Relaxed structures from a DFT study of Co(CH2CHCH) adsorbed on Co/Si-terminated CoSi2(110)

They can include metastable forms and reference structures, such as a clean host or a free molecule. Learned potentials proposed many of the starting structures, and made any amorphous part.

A slab (C3Co31H4Si60), relaxed in rev-vdW-DF2 with the first 54 atoms held:
98
Lattice="11.3475 0 0 -3.7825 10.6985 0 0 0 25" pbc="T T F"
Co 0 0 6
Si 6.935 0.446 6
Si 9.456 1.337 6
Co 5.043 1.783 6
Si 0.63 2.229 6
Si 3.152 3.12 6
Co -1.261 3.566 6
Si 5.674 4.012 6
Si 8.195 4.904 6
Co 3.783 5.349 6
Si -0.63 5.795 6
Si 1.891 6.687 6
Co -2.522 7.132 6
Si 4.413 7.578 6
Si 6.935 8.47 6
Co 2.522 8.915 6
Si -1.891 9.361 6
Si 0.63 10.253 6
Si 1.261 0.446 7.891
Co 8.195 0.892 7.891
Si 3.783 1.337 7.891
Si 6.304 2.229 7.891
Co 1.891 2.675 7.891
Si 8.826 3.12 7.891
Si 0 4.012 7.891
Co 6.935 4.458 7.891
Si 2.522 4.904 7.891
Si 5.043 5.795 7.891
Co 0.63 6.241 7.891
Si 7.565 6.687 7.891
Si -1.261 7.578 7.891
Co 5.674 8.024 7.891
Si 1.261 8.47 7.891
Si 3.782 9.361 7.891
Co -0.63 9.807 7.891
Si 6.304 10.253 7.891
Co 0 0 9.783
Si 6.935 0.446 9.783
Si 9.456 1.337 9.783
Co 5.043 1.783 9.783
Si 0.63 2.229 9.783
Si 3.152 3.12 9.783
Co -1.261 3.566 9.783
Si 5.674 4.012 9.783
Si 8.195 4.904 9.783
Co 3.783 5.349 9.783
Si -0.63 5.795 9.783
Si 1.891 6.687 9.783
Co -2.522 7.132 9.783
Si 4.413 7.578 9.783
Si 6.935 8.47 9.783
Co 2.522 8.915 9.783
Si -1.891 9.361 9.783
Si 0.63 10.253 9.783
Co 8.188 0.867 11.608
Co 1.938 2.697 11.603
Si 5.018 5.777 11.647
Co 0.627 6.235 11.624
Si 7.591 6.692 11.637
Co -0.66 9.806 11.6
Si 1.256 0.477 11.692
Si 3.784 1.318 11.676
Si 6.314 2.195 11.678
Si 8.841 3.094 11.717
Si 0.039 4.002 11.666
Si 2.547 4.936 11.724
Si -1.245 7.576 11.676
Co 5.69 8.009 11.68
Si 1.243 8.478 11.692
Si 3.755 9.354 11.688
Si 6.308 10.269 11.694
Co 6.944 4.47 11.882
Co 5.034 1.663 13.524
Si 3.181 3.126 13.542
Co -1.07 3.328 13.515
Co -2.52 7.148 13.467
Co -0.039 0.203 13.573
Si 6.966 0.448 13.56
Si 9.27 1.258 13.61
Si 5.602 3.828 13.62
Co 3.806 5.449 13.583
Si -0.585 5.722 13.564
Co 6.225 6.484 13.646
Si 1.821 6.679 13.554
Si 4.32 7.729 13.557
Si 7.027 8.642 13.579
Co 2.446 8.954 13.582
Si -1.913 9.431 13.566
Si 0.463 10.173 13.593
Si 0.959 2.288 13.676
Si 8.432 4.822 13.676
C 5.484 5.084 14.998
C 7.907 4.807 15.529
H 4.516 5.311 15.515
C 6.655 5.645 15.556
H 7.731 3.795 15.93
H 8.735 5.265 16.09
H 6.568 6.421 16.326

A slab (C3Co31H4Si60), relaxed in rev-vdW-DF2 with the first 54 atoms held:
98
Lattice="11.3475 0 0 -3.7825 10.6985 0 0 0 25" pbc="T T F"
Co 0 0 6
Si 6.935 0.446 6
Si 9.456 1.337 6
Co 5.043 1.783 6
Si 0.63 2.229 6
Si 3.152 3.12 6
Co -1.261 3.566 6
Si 5.674 4.012 6
Si 8.195 4.904 6
Co 3.783 5.349 6
Si -0.63 5.795 6
Si 1.891 6.687 6
Co -2.522 7.132 6
Si 4.413 7.578 6
Si 6.935 8.47 6
Co 2.522 8.915 6
Si -1.891 9.361 6
Si 0.63 10.253 6
Si 1.261 0.446 7.891
Co 8.195 0.892 7.891
Si 3.783 1.337 7.891
Si 6.304 2.229 7.891
Co 1.891 2.675 7.891
Si 8.826 3.12 7.891
Si 0 4.012 7.891
Co 6.935 4.458 7.891
Si 2.522 4.904 7.891
Si 5.043 5.795 7.891
Co 0.63 6.241 7.891
Si 7.565 6.687 7.891
Si -1.261 7.578 7.891
Co 5.674 8.024 7.891
Si 1.261 8.47 7.891
Si 3.782 9.361 7.891
Co -0.63 9.807 7.891
Si 6.304 10.253 7.891
Co 0 0 9.783
Si 6.935 0.446 9.783
Si 9.456 1.337 9.783
Co 5.043 1.783 9.783
Si 0.63 2.229 9.783
Si 3.152 3.12 9.783
Co -1.261 3.566 9.783
Si 5.674 4.012 9.783
Si 8.195 4.904 9.783
Co 3.783 5.349 9.783
Si -0.63 5.795 9.783
Si 1.891 6.687 9.783
Co -2.522 7.132 9.783
Si 4.413 7.578 9.783
Si 6.935 8.47 9.783
Co 2.522 8.915 9.783
Si -1.891 9.361 9.783
Si 0.63 10.253 9.783
Si 1.289 0.453 11.65
Si 6.24 2.216 11.633
Co 1.864 2.701 11.629
Co 0.617 6.22 11.629
Co 5.661 8.009 11.648
Co -0.598 9.816 11.613
Si 3.769 1.366 11.704
Si 8.891 3.135 11.654
Co 6.95 4.432 11.674
Si 2.535 4.922 11.711
Si 5.032 5.782 11.699
Si 7.569 6.707 11.66
Si -1.252 7.582 11.685
Si 1.282 8.453 11.708
Si 3.771 9.365 11.698
Si 6.32 10.241 11.69
Co 8.201 0.917 11.774
Si -0.045 4.004 11.767
Si 8.253 5.021 13.452
Si 4.42 7.596 13.546
Si 6.967 8.454 13.499
Si 0.607 10.259 13.543
Co -3.651 10.645 13.489
Si 6.852 0.426 13.591
Si 9.569 1.228 13.633
Co 5.044 1.827 13.553
Si 0.657 2.254 13.572
Co 7.576 2.754 13.583
Si 3.078 3.114 13.568
Si 5.611 4.055 13.589
Co 3.775 5.376 13.593
Si -0.564 5.806 13.601
Si 1.83 6.67 13.566
Co -2.494 7.155 13.553
Co 2.529 8.906 13.584
Si -1.761 9.357 13.567
Co 9.997 3.541 13.713
C 8.493 3.348 15.219
C 9.573 1.101 15.552
C 9.513 2.583 15.793
H 8.231 4.255 15.789
H 10.504 0.647 15.927
H 8.714 0.567 15.989
H 10.08 2.992 16.64

A slab (C3Co31H4Si60), relaxed in rev-vdW-DF2 with the first 54 atoms held:
98
Lattice="11.3475 0 0 -3.7825 10.6985 0 0 0 25" pbc="T T F"
Co 0 0 6
Si 6.935 0.446 6
Si 9.456 1.337 6
Co 5.043 1.783 6
Si 0.63 2.229 6
Si 3.152 3.12 6
Co -1.261 3.566 6
Si 5.674 4.012 6
Si 8.195 4.904 6
Co 3.783 5.349 6
Si -0.63 5.795 6
Si 1.891 6.687 6
Co -2.522 7.132 6
Si 4.413 7.578 6
Si 6.935 8.47 6
Co 2.522 8.915 6
Si -1.891 9.361 6
Si 0.63 10.253 6
Si 1.261 0.446 7.891
Co 8.195 0.892 7.891
Si 3.783 1.337 7.891
Si 6.304 2.229 7.891
Co 1.891 2.675 7.891
Si 8.826 3.12 7.891
Si 0 4.012 7.891
Co 6.935 4.458 7.891
Si 2.522 4.904 7.891
Si 5.043 5.795 7.891
Co 0.63 6.241 7.891
Si 7.565 6.687 7.891
Si -1.261 7.578 7.891
Co 5.674 8.024 7.891
Si 1.261 8.47 7.891
Si 3.782 9.361 7.891
Co -0.63 9.807 7.891
Si 6.304 10.253 7.891
Co 0 0 9.783
Si 6.935 0.446 9.783
Si 9.456 1.337 9.783
Co 5.043 1.783 9.783
Si 0.63 2.229 9.783
Si 3.152 3.12 9.783
Co -1.261 3.566 9.783
Si 5.674 4.012 9.783
Si 8.195 4.904 9.783
Co 3.783 5.349 9.783
Si -0.63 5.795 9.783
Si 1.891 6.687 9.783
Co -2.522 7.132 9.783
Si 4.413 7.578 9.783
Si 6.935 8.47 9.783
Co 2.522 8.915 9.783
Si -1.891 9.361 9.783
Si 0.63 10.253 9.783
Co 8.148 0.868 11.603
Co 1.899 2.7 11.608
Co 6.963 4.458 11.601
Si -1.289 7.571 11.638
Co 5.677 8.03 11.623
Si 1.286 8.487 11.648
Si 1.246 0.473 11.717
Si 3.772 1.37 11.678
Si 6.302 2.247 11.676
Si 8.83 3.089 11.692
Si -0.004 3.996 11.694
Si 2.549 4.911 11.688
Si 5.06 5.788 11.693
Co 0.613 6.255 11.68
Si 7.548 6.689 11.676
Si 3.756 9.328 11.726
Si 6.266 10.263 11.665
Co -0.641 9.794 11.885
Co 11.158 0.237 13.514
Si 6.907 0.438 13.543
Co 5.054 1.897 13.523
Co 8.823 7.115 13.468
Si 0.817 2.308 13.608
Si 3.127 3.121 13.558
Co 10.125 3.364 13.574
Si 5.832 4.088 13.59
Si 8.213 4.834 13.566
Co 3.854 5.318 13.583
Si -0.726 5.623 13.577
Si 1.979 6.534 13.556
Si 4.486 7.589 13.556
Co 0.078 7.779 13.646
Si 6.888 8.542 13.565
Co 2.497 8.814 13.587
Si 0.7 10.434 13.623
Si 9.13 1.278 13.673
Si -2.131 9.443 13.679
C 0.819 9.177 15.001
H 1.786 8.952 15.52
C -1.607 9.447 15.533
C -0.352 8.612 15.557
H -1.436 10.457 15.944
H -2.433 8.98 16.089
H -0.264 7.838 16.328

A slab (C3Co31H4Si60), relaxed in rev-vdW-DF2 with the first 54 atoms held:
98
Lattice="11.3475 0 0 -3.7825 10.6985 0 0 0 25" pbc="T T F"
Co 0 0 6
Si 6.935 0.446 6
Si 9.456 1.337 6
Co 5.043 1.783 6
Si 0.63 2.229 6
Si 3.152 3.12 6
Co -1.261 3.566 6
Si 5.674 4.012 6
Si 8.195 4.904 6
Co 3.783 5.349 6
Si -0.63 5.795 6
Si 1.891 6.687 6
Co -2.522 7.132 6
Si 4.413 7.578 6
Si 6.935 8.47 6
Co 2.522 8.915 6
Si -1.891 9.361 6
Si 0.63 10.253 6
Si 1.261 0.446 7.891
Co 8.195 0.892 7.891
Si 3.783 1.337 7.891
Si 6.304 2.229 7.891
Co 1.891 2.675 7.891
Si 8.826 3.12 7.891
Si 0 4.012 7.891
Co 6.935 4.458 7.891
Si 2.522 4.904 7.891
Si 5.043 5.795 7.891
Co 0.63 6.241 7.891
Si 7.565 6.687 7.891
Si -1.261 7.578 7.891
Co 5.674 8.024 7.891
Si 1.261 8.47 7.891
Si 3.782 9.361 7.891
Co -0.63 9.807 7.891
Si 6.304 10.253 7.891
Co 0 0 9.783
Si 6.935 0.446 9.783
Si 9.456 1.337 9.783
Co 5.043 1.783 9.783
Si 0.63 2.229 9.783
Si 3.152 3.12 9.783
Co -1.261 3.566 9.783
Si 5.674 4.012 9.783
Si 8.195 4.904 9.783
Co 3.783 5.349 9.783
Si -0.63 5.795 9.783
Si 1.891 6.687 9.783
Co -2.522 7.132 9.783
Si 4.413 7.578 9.783
Si 6.935 8.47 9.783
Co 2.522 8.915 9.783
Si -1.891 9.361 9.783
Si 0.63 10.253 9.783
Co 8.238 0.891 11.6
Si -0.028 4.014 11.63
Co 6.925 4.454 11.633
Co 5.652 8.014 11.622
Co -0.659 9.78 11.614
Si 1.261 0.447 11.693
Si 3.799 1.294 11.702
Si 6.352 2.213 11.65
Si 8.835 3.134 11.702
Si 2.591 4.913 11.654
Si 5.042 5.789 11.7
Co 0.666 6.221 11.691
Si 7.556 6.695 11.707
Si -1.28 7.556 11.704
Si 1.249 8.497 11.664
Si 3.787 9.37 11.689
Si 6.331 10.234 11.704
Co 1.937 2.715 11.814
Co 5.258 1.5 13.485
Si 0.534 2.207 13.512
Co -1.241 3.613 13.545
Si 5.696 3.938 13.548
Si 1.973 6.852 13.49
Si 9.475 1.352 13.552
Si 8.136 4.886 13.55
Co 3.751 5.308 13.595
Si -0.713 5.854 13.583
Co 8.783 7.15 13.586
Si 4.415 7.619 13.59
Si 6.834 8.446 13.574
Co 2.489 9.08 13.563
Si -1.885 9.368 13.567
Si 0.451 10.137 13.608
Co -3.77 10.684 13.564
Si 7.277 0.462 13.68
Si 3.425 2.939 13.659
Co 1.239 4.612 13.662
C 2.549 5.298 15.143
C 2.784 2.811 15.458
H 2.194 1.897 15.633
C 1.978 4.077 15.591
H 2.294 6.186 15.752
H 3.637 2.802 16.162
H 1.226 4.112 16.392

A slab (C3Co31H4Si60), relaxed in rev-vdW-DF2 with the first 54 atoms held:
98
Lattice="11.3475 0 0 -3.7825 10.6985 0 0 0 25" pbc="T T F"
Co 0 0 6
Si 6.935 0.446 6
Si 9.456 1.337 6
Co 5.043 1.783 6
Si 0.63 2.229 6
Si 3.152 3.12 6
Co -1.261 3.566 6
Si 5.674 4.012 6
Si 8.195 4.904 6
Co 3.783 5.349 6
Si -0.63 5.795 6
Si 1.891 6.687 6
Co -2.522 7.132 6
Si 4.413 7.578 6
Si 6.935 8.47 6
Co 2.522 8.915 6
Si -1.891 9.361 6
Si 0.63 10.253 6
Si 1.261 0.446 7.891
Co 8.195 0.892 7.891
Si 3.783 1.337 7.891
Si 6.304 2.229 7.891
Co 1.891 2.675 7.891
Si 8.826 3.12 7.891
Si 0 4.012 7.891
Co 6.935 4.458 7.891
Si 2.522 4.904 7.891
Si 5.043 5.795 7.891
Co 0.63 6.241 7.891
Si 7.565 6.687 7.891
Si -1.261 7.578 7.891
Co 5.674 8.024 7.891
Si 1.261 8.47 7.891
Si 3.782 9.361 7.891
Co -0.63 9.807 7.891
Si 6.304 10.253 7.891
Co 0 0 9.783
Si 6.935 0.446 9.783
Si 9.456 1.337 9.783
Co 5.043 1.783 9.783
Si 0.63 2.229 9.783
Si 3.152 3.12 9.783
Co -1.261 3.566 9.783
Si 5.674 4.012 9.783
Si 8.195 4.904 9.783
Co 3.783 5.349 9.783
Si -0.63 5.795 9.783
Si 1.891 6.687 9.783
Co -2.522 7.132 9.783
Si 4.413 7.578 9.783
Si 6.935 8.47 9.783
Co 2.522 8.915 9.783
Si -1.891 9.361 9.783
Si 0.63 10.253 9.783
Co 8.196 0.872 11.646
Co 1.905 2.682 11.628
Si 5.001 5.79 11.623
Co -0.639 9.807 11.613
Si 1.253 0.45 11.691
Si 3.797 1.331 11.702
Si 6.304 2.214 11.68
Si 8.838 3.086 11.66
Si 0.01 3.992 11.652
Si 2.509 4.912 11.691
Co 0.591 6.262 11.703
Si 7.652 6.708 11.68
Si -1.31 7.617 11.725
Co 5.688 7.992 11.667
Si 1.268 8.506 11.703
Si 3.783 9.342 11.701
Si 6.317 10.252 11.678
Co 6.975 4.471 11.77
Si -0.783 5.78 13.421
Si 6.965 0.474 13.54
Si 9.472 1.329 13.531
Si 0.659 2.237 13.535
Co -1.242 3.545 13.516
Si 5.557 3.934 13.474
Co 3.804 5.37 13.531
Co 6.338 6.306 13.538
Si 1.947 6.723 13.486
Si 6.89 8.583 13.539
Co 0.011 0.01 13.578
Co 5.045 1.747 13.575
Si 3.118 3.117 13.55
Si 4.383 7.624 13.648
Co 2.52 8.958 13.588
Si -1.819 9.442 13.561
Si 0.558 10.225 13.577
Co -2.548 7.231 13.73
Si 8.212 4.754 13.771
C 7.367 5.625 15.215
C 8.112 6.792 15.692
C -1.827 6.89 15.698
H -1.242 5.972 15.825
H 6.61 5.2 15.886
H -1.362 7.779 16.128
H 7.538 7.579 16.201

A slab (C3Co31H4Si60), relaxed in rev-vdW-DF2 with the first 54 atoms held:
98
Lattice="11.3475 0 0 -3.7825 10.6985 0 0 0 25" pbc="T T F"
Co 0 0 6
Si 6.935 0.446 6
Si 9.456 1.337 6
Co 5.043 1.783 6
Si 0.63 2.229 6
Si 3.152 3.12 6
Co -1.261 3.566 6
Si 5.674 4.012 6
Si 8.195 4.904 6
Co 3.783 5.349 6
Si -0.63 5.795 6
Si 1.891 6.687 6
Co -2.522 7.132 6
Si 4.413 7.578 6
Si 6.935 8.47 6
Co 2.522 8.915 6
Si -1.891 9.361 6
Si 0.63 10.253 6
Si 1.261 0.446 7.891
Co 8.195 0.892 7.891
Si 3.783 1.337 7.891
Si 6.304 2.229 7.891
Co 1.891 2.675 7.891
Si 8.826 3.12 7.891
Si 0 4.012 7.891
Co 6.935 4.458 7.891
Si 2.522 4.904 7.891
Si 5.043 5.795 7.891
Co 0.63 6.241 7.891
Si 7.565 6.687 7.891
Si -1.261 7.578 7.891
Co 5.674 8.024 7.891
Si 1.261 8.47 7.891
Si 3.782 9.361 7.891
Co -0.63 9.807 7.891
Si 6.304 10.253 7.891
Co 0 0 9.783
Si 6.935 0.446 9.783
Si 9.456 1.337 9.783
Co 5.043 1.783 9.783
Si 0.63 2.229 9.783
Si 3.152 3.12 9.783
Co -1.261 3.566 9.783
Si 5.674 4.012 9.783
Si 8.195 4.904 9.783
Co 3.783 5.349 9.783
Si -0.63 5.795 9.783
Si 1.891 6.687 9.783
Co -2.522 7.132 9.783
Si 4.413 7.578 9.783
Si 6.935 8.47 9.783
Co 2.522 8.915 9.783
Si -1.891 9.361 9.783
Si 0.63 10.253 9.783
Co 8.181 0.865 11.635
Co 1.904 2.661 11.638
Si 8.804 3.07 11.615
Si 4.99 5.784 11.602
Si 7.617 6.727 11.645
Co -0.64 9.796 11.604
Si 1.249 0.43 11.707
Si 3.801 1.321 11.706
Si 6.293 2.238 11.7
Si 0.019 3.994 11.662
Si 2.514 4.89 11.676
Co 0.597 6.254 11.732
Co 5.66 8.014 11.652
Si 1.257 8.508 11.691
Si 3.765 9.345 11.695
Si 6.309 10.258 11.678
Co 6.982 4.491 11.769
Si -1.325 7.591 11.8
Co 10.025 3.513 13.437
Co 6.231 6.274 13.444
Si 2.019 6.729 13.398
Si 6.961 0.472 13.542
Si 9.46 1.299 13.546
Si 0.602 2.226 13.522
Si 3.14 3.134 13.515
Co 3.819 5.36 13.535
Si -0.679 5.746 13.546
Co 5.047 1.757 13.582
Si 5.643 3.948 13.592
Si 6.797 8.573 13.563
Co 2.512 8.961 13.578
Si -1.808 9.423 13.579
Si 0.555 10.224 13.581
Co 7.561 10.679 13.589
Co 8.649 7.29 13.71
Si 4.363 7.641 13.653
Si 8.271 4.886 13.808
C 8.22 6.02 15.31
C -0.572 6.331 15.379
H 0.117 7.182 15.491
C -1.99 6.776 15.656
H 7.292 6.205 15.863
H -0.239 5.524 16.057
H -2.112 7.548 16.427
